GGA-PBEsol run on intermetallic Sr6Pt2Au (space group P-31m) (remark: doubtful: the k-mesh, or the interpolation on it, may be too coarse) finished: D(E) averaged from about 0.2 eV below to about 0.2 eV above EF = 0.508 states/eV per atom
GGA-PBEsol run on PbBeZn2S4 (space group P3m1) finished: average volume per atom = 21 Å3/atom
PET-MAD-S 1.6 (machine-learned potential) run on ScZrP2 (space group R-3m), +1.2% uniaxial strain along [0001] finished: average volume per atom = 19 Å3/atom
MACE-MPA-0 (machine-learned potential) run on Ti3Ru2Tl3 (space group P-62m) finished: formation energy per atom = -0.1 eV/atom
MACE-MPA-0 (machine-learned potential) run on intermetallic RhCoAl2 (space group Fm-3m) finished: min. optical phonon freq. at Γ (imag. as negative) = 207.4 1/cm
DFT-LDA run on K3TaSeTe3 (space group Cmc21), Cm order with 39% unlike pairs (remark: doubtful: it includes the strain energy of another functional's geometry) finished: total-energy difference E − E(ordered R3m) = 0.828 meV atom⁻¹
GGA-PBEsol run on intermetallic Ti7Ni6 (space group R-3m), +1.5% biaxial strain in the (0001) plane, other dimensions held finished: D(E) averaged from about 0.4 eV below to about 0.4 eV above EF = 1.253 states/eV per atom, total energy per atom referenced to zero strain = 7.371 meV atom⁻¹, ⟨σ∥⟩ (tension positive) = 5.573 GPa
HSE run on Ba2IrAl (space group R3m) finished: average volume per atom = 37 Å3/atom